Computed values

1. Rh₃Sc₂Y₃ (Cmcm): r²SCAN ε_2^inter(0.5 eV) 59, ε_2^inter(0.75 eV) 48, ε_2^inter(1 eV) 38, ε_2^inter(1.25 eV) 32, ε_2^inter(1.5 eV) 26, ε_2^inter(2 eV) 15